Q: What does r2SCAN+rVV10 give for the reaction C2H3O2* → C2H3O* + O* at a full inhibitor layer of acetic acid (bound by AcOH → C2H3O2* + ½ H2; 6.8 per nm²) on bare Co(0001) (1.47 nm² cell) (remark: other bonds change too)?
A: The q_Bader of the reacting Co atom at the transition state is 0.22 e, the q_Bader of the reacting C atom at the transition state is 0.89 e and the q_Bader of the reacting O atom at the transition state is -0.98 e.

Q: What does r2SCAN+rVV10 give for the reaction Hacac → acac* + H* (by O-H scission; Hacac = acetylacetone (enol)) on wurtzite CoO(0001) with 5.7 bridging OH per nm² (a model of cobalt's native oxide) (1.40 nm² cell) (remark: the saddle may be that of another motion)?
A: The q_Bader of the reacting Co atom at the transition state is 1.32 e and the q_Bader of the reacting H atom at the transition state is 0.60 e.